Calculated properties

With r2SCAN+rVV10, we obtain for a C atom (bonded to 3 H and N; one of 2 alike) of intact adsorbed SiH3(NMe2) on hydroxylated monoclinic HfO2(-111), with 2.3 terminal OH and 2.3 bridging OH per nm² (coverage 0.76 per nm²) a shortest C–H bond length of 1.09 Å, a largest bonded C–H distance of 1.10 Å, a bond distance R(C–N) of 1.48 Å and a z coordinate relative to the highest non-hydrogen atom of the slab without adsorbate of 1.2 Å.

Calculations on the gas-phase oxidative addition Rh(EtCp)(CO) + CH3CH2I → Rh(C2H5)(EtCp)I(CO) with ωB97X-D3(BJ) yield a Hirshfeld charge of the rhodium atom in the product of 0.34 e.

With rev-vdW-DF2, we obtain for the band of the C-C stretch of CH bonded to two C and Hf (the lower in wavenumber of 2 such; 2 modes per cell) at the reacting site after the step O-H* + HfCp2Cl2 → O-Hf(C5H5)2Cl* + HCl on α-cristobalite SiO2(101) surface with 4.9 single silanol groups per nm² (cell covering 1.6 square nanometres) (remark: such values missed their lab check in r2SCAN+rVV10; the product may have lower forms) an intensity-weighted centroid of the harmonic frequencies of 1129 1/cm.

Calculations on N on O's site in HfSiO4 [I41/amd] (net spin 1 μB at charge 0 and 0 μB at charge -1) with HISS (remark: this method missed its lab check) yield an E(0/1−) - E_VBM of 3.36 eV and an E_CBM - E(0/1−) of 4.85 eV.

Calculations on the surface reaction CHCHCCHCH(a) → CHCHCCHC(a) + H(a) on the Si termination of HfSi(210) (unit cell axes b < c < a) with harmonic transition-state theory on rev-vdW-DF2 (remark: this method missed its lab check on barriers) yield a 200 °C forward rate constant, log10(k/s⁻¹) of 3.9, a 300 °C forward rate constant, log10(k/s⁻¹) of 5.5, a 400 °C forward rate constant, log10(k/s⁻¹) of 6.7 and a log10 of the reverse rate coefficient in s⁻¹ per surface site at 300 °C, for unit coverages of the reacting species of 6.2.

Calculations on MoF6 adsorbed at the bare (100) facet of MgO (non-dissociative adsorption, θ = 0.71 nm⁻²) with rev-vdW-DF2//r2SCAN+rVV10 (remark: not checked against measurements; a bond of the surface opens) yield an E_ads (negative for stable adsorption) of -1.86 eV.

Calculations on the reaction ZrCl* → Zr* + Cl* on Al-terminated D023-ZrAl3(110) with optB88-vdW//rev-vdW-DF2 (remark: the same calculation in rev-vdW-DF2 missed its lab check) yield an activation energy from the adsorbed reactant of 1.25 eV.

With LAK on r2SCAN geometries, we obtain for In-site-doped InSb (F-43m) with 9.0×10²⁰ Ge atoms per cm³ (6.25% of that sublattice) (neutral dopant repeated periodically, cell clamped at the dopant-free r2SCAN+rVV10 lattice, SO coupling ignored) (remark: not checked against measurements; its carriers are neither clearly free nor bound; the conduction band edge is ill-defined) a change in energy on doping of the lowest component of the split majority-spin conduction band edge of -0.359 eV, a spectral weight carried by the lowest component of the split majority-spin conduction band edge of 83 %, a doping-induced shift of the second-lowest sublevel of the split conduction band edge (majority spin) of 0.883 eV and a spectral weight of the second-lowest level into which the conduction band edge splits, majority spin of 14 %.

With RPBE-D3//r2SCAN+rVV10, we obtain for WCl5 on hydroxylated wz-ZnO(0001) with 5.6 nm⁻² bridging OH (non-dissociative adsorption, θ = 0.92 nm⁻²) (remark: not checked against measurements; the slab has an unscreened polarization field; at best metastable, as a reacted form is lower in r2SCAN+rVV10; a bond of the surface opens) an E_ads (negative for stable adsorption) of -4.32 eV.

Calculations on a Zn atom (bonded to 4 O; 2.87 Å from the defect) (the higher in coupling of 2 such) at an O vacancy (charge +2; the missing O was bonded to 2 In and 2 Zn; nearest metals In at 2.4 Å, In at 2.5 Å, Zn at 2.5 Å, Zn at 2.9 Å and Zn at 2.9 Å) in a-InZnO (In:Zn = 1:3) with r2SCAN (remark: such values missed their lab check; a learned potential made the glass) yield a C_Q(⁶⁷Zn) of 24.9 MHz and an EFG asymmetry parameter η of 0.58.

Calculations on Sn diffusion by exchange with a vacancy in cubic RuSi [Pm-3m, #221] (replacing silicon, with a silicon-site vacancy as its partner) with PBEsol on r2SCAN geometries (remark: the same calculation in r2SCAN missed its lab check) yield an activation energy for diffusion with a frozen-in vacancy concentration of 2.23 eV.

With rev-vdW-DF2, we obtain for IrF6* on Si-terminated IrSi(011) (b < a < c) at a preadsorbed H coverage of 10.2 nm⁻² (1.57 nm² of surface per periodic cell) (remark: this method missed its lab check on clean surfaces) an adsorption energy (negative values indicate binding) of -4.02 eV.

Calculations on Mg/W-codoped ZrO2 in the antipolar Pbca phase, 3.12 cation% Mg and 3.12 cation% W (0 GPa, Zr30MgWO64 quasirandom supercell, single configuration) with r2SCAN+rVV10 yield a mean Bader charge on Mg atoms of 1.78 e, a mean Bader charge on Zr atoms of 2.69 e, a mean Bader charge on W atoms of 3.14 e and a mean Bader charge on O atoms of -1.34 e.

Calculations on ZrO2:Sc (Pca2₁, 12.5% cation-site substitution, 3.12% of O sites vacant for charge balance) ((001) thin film, in-plane biaxial strain +2%, one Zr28Sc4O62 quasirandom supercell, homogeneous ferroelectric switching with the path passing through the tetragonal polymorph) with HSE06 on r2SCAN+rVV10 geometries (remark: not checked against measurements; the polar phase is strongly distorted; probably an upper bound; the tetragonal structure is distorted) yield a polarization switching barrier of 17.1 meV per formula unit.

With PBE0-D4//rev-vdW-DF2, we obtain for solid Os(C9H12)(C6H10)(CO) (C9H12 has SMILES C1=CC2CC=CC(C1)C2, C6H10 has SMILES C=C(C)C(=C)C) (molecular crystal, sp. gr. P-1, Z(primitive) = 2, assumed isotypic with the Ru analogue) (remark: the same calculation in rev-vdW-DF2 missed its lab check on differences between like compounds; melting and decomposition are ignored; this method overstates metal-organics' vapor pressures, on average over tenfold) a log10 of the vapor pressure in Pa at 25 °C of 0.1, a log10 of the vapor pressure in Pa at 75 °C of 2.4, a log10 of the vapor pressure in Pa at 125 °C of 4.1, a log10 of the vapor pressure in Pa at 175 °C of 5.4 and an equilibrium sublimation temperature at p = 1 Torr of 341 K.

With RPBE//rev-vdW-DF2, we obtain for SiH3CH3 adsorbed on the CH3-precovered, Si-terminated C54-TiSi2(111) surface (10.3 CH3/nm²) (1.36 nm² of surface per periodic cell) (remark: the same calculation in rev-vdW-DF2 missed its lab check on clean surfaces; the surface itself rearranges; the layer rearranges into a lower form than its reference; the layer has a lower arrangement that the search missed; may include a further rebuilding of the surface; it binds differently on the clean surface) an adsorption energy penalty vs. the clean surface (positive = weaker binding) of -0.05 eV.

With LAK on r2SCAN geometries, we obtain for an O atom (bonded to 1 In and 2 Ga; 3.60 Å from the defect) at an O vacancy with one H 3.4 Å away (charge -1; as H on metal; the missing O was bonded to 3 In and 1 Zn; the metals nearest to the vacant site are Ga at 1.6 Å, In at 1.7 Å, In at 2.4 Å, Zn at 3.0 Å and In at 3.6 Å) in amorphous In-Ga-Zn oxide (In:Ga:Zn = 2:1:1) (remark: such values missed their lab check; a learned potential made the glass; metals trap two of the electrons, and in HSE06 such forms are almost never as stable as charge +1) a C_Q (e²qQ/h) of ¹⁷O of 5.60 MHz.

Calculations on an O atom (bonded to 4 Zn; 3.64 Å from the defect) at an O vacancy holding one H (charge +1; as H on metal; the missing O was bonded to 1 Ga and 3 Zn; nearest metals Zn at 1.6 Å, Ga at 2.3 Å, Zn at 2.5 Å, Ga at 3.0 Å and Zn at 3.2 Å) in amorphous In-Ga-Zn-O (In:Ga:Zn = 1:3:6) with r2SCAN (remark: such values missed their lab check; a learned potential made the glass) yield a C_Q (e²qQ/h) of ¹⁷O of 2.02 MHz and an EFG asymmetry parameter η of 0.47.

With harmonic transition-state theory on r2SCAN+rVV10//rev-vdW-DF2, we obtain for the reaction Ru(cymene)(chd)* → Ru(cymene)* + chd* on Ru(10-15) precovered with 0.6 cymene per nm² (1.69 nm² cell, chd: 1,3-cyclohexadiene, cymene: p-cymene) (remark: the same calculation in rev-vdW-DF2 missed its lab check on clean surfaces' barriers; an adsorbate's ring lies on the surface, and has nearly left its metal; it may split as it lands; the barrier may be far too high, as the path may not begin at the reactant's lowest pose; the layer rearranges into a higher form than its reference, and a lower one may exist; close to its periodic image, so may depend on the cell's size; the search may have missed a lower arrangement of the layer; may be too fast, as any rise to the separated fragments isn't counted) a 200 °C forward rate constant, log10(k/s⁻¹) of 2.4, a 300 °C forward rate constant, log10(k/s⁻¹) of 4.3 and a 400 °C forward rate constant, log10(k/s⁻¹) of 5.7.

With r2SCAN+rVV10, we obtain for rock salt GaN with Fe on 8.33% of the cation sites (stress-free, one quasi-random Ga44Fe4N48 cell) (remark: not checked against measurements; an electronic state is unsure) an a lattice parameter of 4.215 Å.

With transition-state theory on RPBE//r2SCAN+rVV10, we obtain for the reaction ZnEt* → Zn* + Et* (further dissociation; following ZnEt2 → ZnEt* + Et*; the grafted Zn is bonded to three Pt of the surface) on pristine Pt(111) surface (cell cross-section 1.07 nm² parallel to the surface) (remark: not checked against measurements; its electronic state is in doubt) a log10(k/s⁻¹) at 100 °C of -1.6, a log10(k/s⁻¹) at 200 °C of 1.3, a log10(k/s⁻¹) at 300 °C of 3.2 and a log10(k/s⁻¹) at 400 °C of 4.5.

Calculations on an O atom (neighbours Ga at 1.82 Å (which has 4 O), Zn at 1.90 Å (4 O), In at 2.18 Å (5 O); 3.05 Å from the defect) at an O vacancy (charge 0; the missing O was bonded to 2 Ga and 1 Zn; nearest metals Ga at 1.7 Å, Ga at 1.7 Å, Zn at 2.8 Å, Ga at 3.2 Å and Ga at 3.3 Å) in amorphous In-Ga-Zn-O (In:Ga:Zn = 1:3:2) (1 eV line broadening, absolute energy scale set by the measured peak of ZnO) with r2SCAN with a full core hole (remark: such values missed their lab check; a learned potential made the glass) yield a X-ray absorption onset E_onset at the O K edge (0.25 Mb criterion) of 532.01 eV, a center of gravity of the O K-edge absorption from 528 to 548 eV of 538.42 eV, an O K-edge NEXAFS peak position (1st of 2) of 533.3 eV and an E_peak (O K-edge XAS, 2nd of 2 peaks) of 536.3 eV.

With r2SCAN on HSE06 geometries, we obtain for vanadium substituting for Al in α-Al2O3 [R-3c, #167] (charge 0, spin 1, about C3 symmetry, nucleus: O with 4 Al at 1.85 to 1.97 Å, 3.89 Å from the atom with the most spin, mean of 3 alike) a ¹⁷O CQ of 2.22 MHz and an integrated spin magnetization in the atom's Voronoi volume of 0.000 electrons.

With TASK, we obtain for Ga_i point defect near the interface of a-HfO2 on a-In3GaZn2O8 (2.6 Å into the amorphous In3GaZn2O8 from interface 2, bonded to 4 O at charge +3) (remark: one site in one model; shallow levels aren't counted; includes a wider rearrangement of the stack) an equilibrium charge state over the entire bandgap of amorphous In3GaZn2O8 of 3 e.